Simulation summary

When Mn<sub>Mo</sub> in MoNbTi [P3m1] (1-in-9 replacement) is calculated with r2SCAN+rVV10, the energy of substitution is 0.59 eV.